Computed values

[DFT (PBEsol)] CdZn3SSe2Te in P1, no. 1: electron effective mass m* = 0.09 m0
[vdW-DF-C09] Si2Se in Cmcm, no. 63, at 2 GPa: lowest optical phonon frequency at Γ (imaginary shown as negative) = 41.77 cm-1
[HSE12s] cubic MoBaO3, +0.5% uniaxial strain along [001]: calculated band gap = 0.00 eV
[BEEF-vdW] Ti3Se2 in I4/mmm, no. 139: elastic constant C33 = 30.80 GPa, elastic constant C44 = 12.30 GPa, Poisson's ratio (Voigt–Reuss–Hill average) = 0.208
[DFT (r2SCAN)] Ga2PdV in P4/mmm, no. 123: V/N = 14.1 Å3/atom
[hybrid DFT (HSE06)] RuCr4 in I4/m, no. 87, -2% biaxial strain in the (001) plane: calculated band gap = 0.00 eV
[rSCAN] PbTlTeI in R3m, no. 160: directionally averaged hole effective mass (harmonic mean) = 0.369 m0
[DFT (LDA)] AlZnAsS in R3m, no. 160: electron effective mass m* = 0.15 m0
[DFT (r2SCAN)] KRbCl2F2 in Cmcm, no. 63: static εr = 7.7
[PBEsol+D3(BJ)] Ga2BaB2O7 in R32, no. 155: calculated band gap = 3.87 eV
[DFT (r2SCAN)] PoGa2S4 in I4/m, no. 87: lowest optical phonon frequency at Γ (imaginary shown as negative) = 94.36 cm-1, average high-frequency dielectric constant = 6.592, n_avg (long-wavelength limit, mean over directions) = 2.567, Δn (ne − no) = -0.357
[hybrid DFT (HSE06)] PtZrHfTe4S2 in Cm, no. 8: calculated band gap = 0.00 eV
[r2SCAN+D3(BJ)] Hf4O2AsTe in P-6m2: density of states within about 0.2 eV of the Fermi energy = 0.551 states/eV per atom
[DSH] RbC2N2Br in C2/m, no. 12, -2.25% biaxial strain in the (001) plane: calculated Eg^dir = 9.422 eV
[DFT (r2SCAN)] Lu6P3TeSe2 in C2/m, no. 12: density of states within about 0.4 eV of the Fermi energy = 0.302 states/eV per atom
[PET-OMAD-S (machine-learned potential)] GaIn5As2Sb4 in C2, no. 5, +1.5% biaxial strain in the (001) plane: strain energy per atom = 3.102 meV atom⁻¹, mean in-plane stress σ∥ (positive = tensile) = 1.040 GPa
[DFT (r2SCAN)] Ge2ZnS2Te in P3m1, no. 156 (remark: doubtful: it relaxed to a cell whose proportions differ from the given one's by over 8%): θD from elastic constants = 169.8 K
[hybrid DFT (HSE06)] BaNiRhP2 in I-4m2: density of states within about 0.2 eV of the Fermi energy = 0.587 states/eV per atom
[hybrid DFT (HSE06)] IrRuMoO6 in P3m1, no. 156, +1% biaxial strain in the (0001) plane: density of states within about 0.2 eV of the Fermi energy = 0.163 states/eV per atom, DOS spin polarization near EF = 24.85 %, maximum local spin moment = 1.399 Bohr magnetons, strain energy per atom = 3.646 meV atom⁻¹, mean in-plane stress σ∥ (positive = tensile) = 5.997 GPa
[r2SCAN+D3(BJ)] Zn2Mg2S3Te in Amm2, no. 38: ΔEf = -1.15 eV atom⁻¹
[HISS] YLaRbKTeS3 in Pm, no. 6: B0 = 37 GPa
[DFT (LDA)] Au3AgCu2 in P4/mmm (remark: doubtful: it relaxed to a cell whose proportions differ from the given one's by over 8%): V/N = 14.7 Å3/atom
[DFT (PBEsol)] AlCd2LiSe4 in I-4, no. 82, at 2 GPa (remark: without LO-TO splitting): highest Γ-point phonon frequency = 402 cm-1
[WC] PbSrBa2Se4 in P2/m, no. 10: calculated band gap = 2.10 eV
[BEEF-vdW] AlZr2 in I4/mmm, no. 139: density of states within about 0.2 eV of the Fermi energy = 0.862 states/eV per atom, Fermi-surface average of vF = 3.591 10⁵ m/s, direction-averaged ωp = 4.458 eV, Drude ħω_p (ab-plane component) = 4.801 eV, Drude plasma energy ħω_p along the c axis = 3.680 eV, ρ × λ (directional average) = 11.15 10⁻¹⁶ Ω m²
[MACE-MPA-0 (machine-learned potential)] SnMg6O8 in Fm-3m, no. 225 (remark: without LO-TO splitting): highest Γ-point phonon frequency = 615 cm-1
[hybrid DFT (HSE06)] SrSe3 in Pc, no. 7 (remark: doubtful): electron effective mass m* = 0.42 m0
[DFT (PBEsol)] Nb4Rh4Sn3Sb in P-43m, -0.5% biaxial strain in the (111) plane (remark: without LO-TO splitting): highest Γ-point phonon frequency = 230 cm-1
[revPBE0] Zr2HfBa3O9 in P-3m1, no. 164: calculated band gap = 5.65 eV
[HSE06+D3] InScS3 in P2_1/m, no. 11, +1.5% uniaxial strain along [010]: cell length a = 6.455 Å, b-axis length = 3.905 Å, cell length c = 9.999 Å, density = 3.415 g cm⁻³, mean distance to the closest neighbouring atom = 2.461 Å, distance from indium to the closest atom in its first coordination shell = 2.382 Å
[DFT (LDA)] RuYPO in P4/nmm, no. 129 (remark: doubtful: it includes the strain energy of another functional's geometry): ΔEf = -2.22 eV atom⁻¹
[DFT (r2SCAN)] HgPdHf4 in P4/mmm, no. 123: lowest optical phonon frequency at Γ (imaginary shown as negative) = 55.08 cm-1